Simulation summary

C10H14Cd2Cl4CuN4O8 (P-1, No. 2) by r²SCAN+rVV10 → saturation magnetization 0.023 T
AgIr2O6 (P-31m, No. 162) by r2SCAN → calculated band gap 0.00 eV
PbHgS2 (R-3m) by r²SCAN+rVV10 → formation energy from the elements -0.32 eV atom⁻¹
FeCoNi (I4mm, No. 107) by r2SCAN → dNN(Co–Ni) 2.46 Å, first-neighbor distance r(Fe–Fe) 2.46 Å